| compound | symmetry | functional | result |
|---|---|---|---|
| Mg2Ag3Ga | P2/m | r2SCAN | electron occupation of the 4d subshell per silver atom 9.8; centroid of the occupied Ag 4d PDOS (EF = 0) -5.55 eV; electron occupation of the 4s subshell per gallium atom 1.5; centroid of the occupied Ga 4s PDOS (EF = 0) -6.48 eV; electron occupation of the 4p subshell per gallium atom 2.9; centroid of the occupied Ga 4p PDOS (EF = 0) -3.34 eV |
| Ag2AlTi2S6 | C2/m | r2SCAN | electron occupation of the 4d subshell per silver atom 9.8; centre of gravity of the occupied Ag 4d states with respect to the top of the valence band -3.84 eV; electron occupation of the 3p subshell per aluminum atom 1.7; electron occupation of the 3d subshell per titanium atom 2.6; centre of gravity of the occupied Ti 3d states with respect to the top of the valence band -3.02 eV; electron occupation of the 3p subshell per sulfur atom 4.7 |
| CaHf15O31 | P1 | r2SCAN | electron occupation of the 5d subshell per hafnium atom 1.7; centre of gravity of the occupied Hf 5d states with respect to the top of the valence band -3.43 eV; electron occupation of the 2p subshell per oxygen atom 5.0; centre of gravity of the occupied O 2p states with respect to the top of the valence band -2.40 eV |
| Bi3CuO6 | P21 | r2SCAN+U | electron occupation of the 6s subshell per bismuth atom 1.7; centre of gravity of the occupied Bi 6s states with respect to the top of the valence band -8.86 eV; electron occupation of the 6p subshell per bismuth atom 1.3; centre of gravity of the occupied Bi 6p states with respect to the top of the valence band -4.36 eV; electron occupation of the 3d subshell per copper atom 9.3; centre of gravity of the occupied Cu 3d states with respect to the top of the valence band -4.21 eV |
| MgHfCl6 | P-31c | r2SCAN+rVV10 | electron occupation of the 5d subshell per hafnium atom 2.4; electron occupation of the 3p subshell per chlorine atom 5.5; centre of gravity of the occupied Cl 3p states with respect to the top of the valence band -1.43 eV |
| Ta4Nb3Au2 | C2/m | r2SCAN | electron occupation of the 5d subshell per tantalum atom 4.0; centroid of the occupied Ta 5d PDOS (EF = 0) -2.03 eV; electron occupation of the 4d subshell per niobium atom 4.4; centroid of the occupied Nb 4d PDOS (EF = 0) -1.99 eV; electron occupation of the 5d subshell per gold atom 9.4; centroid of the occupied Au 5d PDOS (EF = 0) -5.62 eV |
| ZrFe2Al5 | Cmme | r2SCAN | electron occupation of the 4d subshell per zirconium atom 3.5; centroid of the occupied Zr 4d PDOS (EF = 0) -2.36 eV; electron occupation of the 3d subshell per iron atom 6.9; centroid of the occupied Fe 3d PDOS (EF = 0) -2.65 eV; electron occupation of the 3p subshell per aluminum atom 2.2; centroid of the occupied Al 3p PDOS (EF = 0) -3.86 eV |
| BiPt2Te2 | P63/mmc | r2SCAN+rVV10 | electron occupation of the 5s subshell per tellurium atom 1.9; centroid of the occupied Te 5s PDOS (EF = 0) -11.76 eV; electron occupation of the 5p subshell per tellurium atom 4.1; centroid of the occupied Te 5p PDOS (EF = 0) -3.60 eV |
| Fe2IrPt | P4/mmm | r2SCAN | electron occupation of the 3d subshell per iron atom 6.5; centroid of the occupied Fe 3d PDOS (EF = 0) -3.76 eV; electron occupation of the 5d subshell per iridium atom 8.1; centroid of the occupied Ir 5d PDOS (EF = 0) -3.51 eV; electron occupation of the 5d subshell per platinum atom 9.0; centroid of the occupied Pt 5d PDOS (EF = 0) -3.95 eV |
| Ba2V3F10 | C2/m | r2SCAN+U | electron occupation of the 5p subshell per barium atom 5.9; centre of gravity of the occupied Ba 5p states with respect to the top of the valence band -13.42 eV; electron occupation of the 3d subshell per vanadium atom 3.4; centre of gravity of the occupied V 3d states with respect to the top of the valence band -0.93 eV; electron occupation of the 2p subshell per fluorine atom 5.7; centre of gravity of the occupied F 2p states with respect to the top of the valence band -6.30 eV |
| CsRbMoO4 | P21/m | r2SCAN | electron occupation of the 5p subshell per cesium atom 6.0; centre of gravity of the occupied Cs 5p states with respect to the top of the valence band -5.84 eV; electron occupation of the 4p subshell per rubidium atom 6.0; centre of gravity of the occupied Rb 4p states with respect to the top of the valence band -8.55 eV; electron occupation of the 4d subshell per molybdenum atom 3.5; centre of gravity of the occupied Mo 4d states with respect to the top of the valence band -2.89 eV |
| La2RuCu2 | C2/m | r2SCAN | electron occupation of the 3d subshell per copper atom 9.7; centroid of the occupied Cu 3d PDOS (EF = 0) -3.08 eV |
| HgIn4As4Se | R3m | r2SCAN+rVV10 | electron occupation of the 5d subshell per mercury atom 9.9; centroid of the occupied Hg 5d PDOS (EF = 0) -6.79 eV; electron occupation of the 5s subshell per indium atom 1.0; centroid of the occupied In 5s PDOS (EF = 0) -5.96 eV; electron occupation of the 5p subshell per indium atom 1.7; electron occupation of the 4s subshell per arsenic atom 1.5 |
| Tl2Po5 | C2/m | r2SCAN+rVV10 | electron occupation of the 6s subshell per thallium atom 1.9; centroid of the occupied Tl 6s PDOS (EF = 0) -5.28 eV; electron occupation of the 6p subshell per thallium atom 1.2; centroid of the occupied Tl 6p PDOS (EF = 0) -3.46 eV; electron occupation of the 6p subshell per polonium atom 4.0; centroid of the occupied Po 6p PDOS (EF = 0) -2.43 eV |
| Cs2CaThTe4 | P2/m | r2SCAN+rVV10 | electron occupation of the 5p subshell per cesium atom 6.0; centre of gravity of the occupied Cs 5p states with respect to the top of the valence band -8.39 eV; electron occupation of the 6d subshell per thorium atom 2.3; electron occupation of the 5f subshell per thorium atom 0.6; centre of gravity of the occupied Th 5f states with respect to the top of the valence band -0.79 eV; electron occupation of the 5s subshell per tellurium atom 1.8 |
| Li2Ti6O13 | C2/m | r2SCAN | electron occupation of the 3d subshell per titanium atom 1.9; centre of gravity of the occupied Ti 3d states with respect to the top of the valence band -2.88 eV; electron occupation of the 2p subshell per oxygen atom 4.9; centre of gravity of the occupied O 2p states with respect to the top of the valence band -2.06 eV |